Simulation summary

BiLi6Sb (space group P4/mmm, no. 123), 1/1 superlattice by evGW@r2SCAN => calculated bandgap 1.1 eV
ZrHfSe2Te2 (space group Cm, no. 8), ε_biax = -1.5% in the (100) plane by rVV10 => calculated bandgap 0.0 eV